compound & symmetry & system & functional & remark & substitution energy [eV] \\
\hline
HfTaC2 & P4/mmm, No. 123 & phosphorus-for-carbon substitution (next to 2 Hf and 4 Ta), 1 in 16 & r²SCAN & - & 1.52 \\
ordered Si1.5Ge0.5C & I-4m2, No. 119 & nitrogen-for-carbon substitution, 1 in 10 & PET-MAD-S 1.6 (machine-learned potential) & - & 0.21 \\
ordered In0.25Al0.25Ga0.5Sb & Pmm2, No. 25 & cadmium-for-aluminum substitution, 1 in 4 & GGA-PBE & doubtful & 0.50 \\
Ga4SeS3 & P3m1 & Cl substituting for Se, 1 in 4 & MACE-MPA-0+D3(BJ) (machine-learned potential) & - & -0.32 \\